Simulation summary

compound; symmetry; system; theory; result
intermetallic LaPdAu4; P-6m2; -; PBEsol + SOC; "ω_p (E ∥ a) 3.4 eV; c-axis plasma frequency 4.9 eV"
barium calcium uranium oxide (Ba2CaUO6); P21/c; at 300 K; DFT-r2SCAN; "lattice thermal conductivity κ_L of an individual 100 nm crystallite along the a axis 1.4 W/(m·K); phonon thermal conductivity in the b direction inside one 100 nm grain 1.4 W/(m·K); intragrain lattice thermal conductivity along c for a grain size of 100 nm 1.3 W/(m·K)"